Al2WO6 (P-31m), neutral Al vacancy, 27-atom cell | r2SCAN+SOC | M_tot per cell 3.001 μB | largest on-site spin moment 0.445 μB | maximum absolute local orbital moment 0.006 μB
M-GdNbO₄, Ag(Nb), 1/4 substitution | TASK | M_tot per cell 28 μB | largest on-site spin moment 6.747 μB
Mg₃MnN₃ (Cmcm), neutral V(Mn), cell size N_atoms = 28 | r2SCAN+rVV10 | M_tot per cell 1 μB | largest on-site spin moment 0.895 μB
chalcopyrite CuAlSe₂ (I4̄2d), Fe(Cu), 1/8 substitution | r2SCAN | M_tot per cell 3 μB | largest on-site spin moment 2.751 μB
A-type Y₂O₃ (P3̄m1), Ba(Y), 1/18 substitution | RS-DDH | M_tot per cell 1 μB | largest on-site spin moment 0.319 μB
Cd2Hg3ZnSe6 (P3m1), neutral Hg vacancy (site 2 of 3), 36-atom cell | AM05 (remark: doubtful: the moment doesn't fit the electron count, so bands are partly filled on this k-mesh) | M_tot per cell 0.599 μB | largest on-site spin moment 0.109 μB
Cd₄Zn₂S₅Te (Cm), neutral V(Cd) (site 1 of 4), cell size N_atoms = 24 | r2SCANh (remark: doubtful) | M_tot per cell 0.500 μB | largest on-site spin moment 0.191 μB
Cs2TlTiBr6 (I4/mmm) | HSE06 | M_tot per cell 3 μB | largest on-site spin moment 0.902 μB
CoPt₃ (Pm3̄m), Be(Co), 1/8 substitution | AM05 (remark: doubtful) | M_tot per cell 19.56 μB
Ra₂ZrSnO₆ (Fm3̄m), Rb(Ra), 1/8 substitution | r2SCAN (remark: doubtful) | M_tot per cell 1 μB
Tl₂InTiCl₆ (R3̄), Pt(Ti), 1/4 substitution | PBEsol+U (remark: doubtful) | M_tot per cell 1.907 μB
chalcopyrite AgGaS₂, Zr(Ga), 25% Zr substitution | r2SCAN | M_tot per cell 0.969 μB | largest on-site spin moment 0.462 μB
CdZn₂S₃ (Cm), Ag(Cd) (site 2 of 2), 1/6 substitution | AM05 (remark: doubtful) | M_tot per cell 0.001 μB | largest on-site spin moment 0.000 μB
BaNiO2 (Cmcm), Si substituting for Ni, 1 in 8 | r2SCAN+rVV10 | M_tot per cell 2 μB | largest on-site spin moment 0.985 μB
Mn4BeSn7 (Imm2), far pair | SOGGA (remark: doubtful) | M_tot per cell 16.9 μB
K₂GeCl₆ (I4/m), neutral Hᵢ, cell size N_atoms = 36 | PBEsol (remark: doubtful: the moment doesn't fit the electron count, so bands are partly filled on this k-mesh) | M_tot per cell 0.750 μB | largest on-site spin moment 0.156 μB
MgCu2SiS4 (Pmn21), Pt substituting for Cu, 6.25% Pt | PBEsol | M_tot per cell 1 μB | largest on-site spin moment 0.266 μB
rock-salt NpS, neutral V(Np), cell size N_atoms = 32 | HSE06 (remark: doubtful) | M_tot per cell 60.79 μB
YNbO4 (P2/c), neutral Nb-on-Y antisite, 24-atom cell | r2SCAN+rVV10 | M_tot per cell 2 μB | largest on-site spin moment 0.623 μB
HfZrSn₂S₈ (C2/m), As(S) (next to 1 Hf, 1 Sn and 1 Zr), 1/32 substitution | r2SCAN | M_tot per cell 1 μB | largest on-site spin moment 0.422 μB
Al₇As₅Sb₂ (R3m), neutral V(As) (site 3 of 5), cell size N_atoms = 42 | r2SCAN | M_tot per cell 1.079 μB | largest on-site spin moment 0.083 μB
MgHgZn₂Se₄ (I4̄2m), Bi(Se), 1/16 substitution | r2SCAN+D3(BJ)-ATM (remark: doubtful) | M_tot per cell 0.333 μB | largest on-site spin moment 0.086 μB
YVO4 (I41/amd), Al substituting for V, 1 in 6 | r2SCAN | M_tot per cell 2 μB | largest on-site spin moment 0.376 μB
Ba₃SrTa₂O₉ (P3̄m1), Ir(Ta), 1/4 substitution | AM05 | M_tot per cell 2 μB | largest on-site spin moment 1.070 μB
Mg₂YBiO₆ (R3), neutral V(Y), cell size N_atoms = 40 | r2SCAN | M_tot per cell 3 μB | largest on-site spin moment 0.723 μB
InGaAl₂N₄ (Pm), neutral V(Al) (site 3 of 4), cell size N_atoms = 32 | r2SCAN+D4 (remark: doubtful: the cell, or its vacuum, may be too small for this result) | M_tot per cell 1 μB | largest on-site spin moment 0.581 μB
M-YTaO4 (C2/c), Nb substituting for Y, 1 in 4 | mBJ | M_tot per cell 2 μB | largest on-site spin moment 1.650 μB
MgSiO3 post-perovskite (Cmcm), Ta substituting for Mg, 1 in 12 | N12 | M_tot per cell 1 μB | largest on-site spin moment 0.666 μB
ZrGeO₄ (C2/c), Ta(Zr), 1/4 substitution | SCAN | M_tot per cell 1 μB | largest on-site spin moment 0.730 μB
GaAl₆P₄As₃ (Imm2), Si(P) (site 2 of 2), 1/8 substitution | HSE06 (remark: doubtful) | M_tot per cell 0.500 μB | largest on-site spin moment 0.072 μB
Pt₂AuCu₅ (I4/mmm), Co(Cu) (next to 8 Cu and 4 Pt), 1/20 substitution | r2SCAN | M_tot per cell 2.246 μB | largest on-site spin moment 2.123 μB
BaSrGa₄O₈ (P3̄1m), neutral V(Ga), cell size N_atoms = 42 | r2SCAN | M_tot per cell 3 μB | largest on-site spin moment 0.575 μB